According to r2SCAN+rVV10, a surface Zn atom (bonded to 3 O, and to F of the adsorbate; 1.2 Å below the adsorbate-free surface's top heavy atom) beside reacted MoF6 (turned into F6MoO (with O from the slab, on In and Zn)) on am-InGaZnO₄ with a surface OH concentration of 6.9 per nm² (coverage 0.86 per nm²) (remark: one small patch, and a learned potential made the glass; the surface is metastable, as it has a lower form; other products may be lower) has a shortest bond length Zn-O of 1.83 Å, a longest bond length Zn-O of 2.23 Å and a bond length Zn-F (to the adsorbate) of 2.06 Å.
According to r2SCAN+rVV10, a surface Zn atom (bonded to 4 O; 1.2 Å below the adsorbate-free surface's top heavy atom; one of 3 alike) beside the adsorbed product of the step O-H* + WF6 → O-WF5* + HF on (0001)-oriented wurtzite-phase ZnO, surface-hydroxylated to 5.6 bridging OH groups/nm² (coverage 0.92 per nm²) (remark: the slab has an unscreened polarization field; the product may have lower forms) has a shortest bond length Zn-O of 1.97 Å and a longest bond length Zn-O of 2.07 Å.